First-principles data

| compound | case | functional | ZPE correction [eV] | vibrational frequency (harmonic) [cm⁻¹] |
|---|---|---|---|---|
| gaseous PS⁻ | triplet, anion of: phosphorus monosulfide | ωB97X-D3(BJ) | 0.040 | 651 |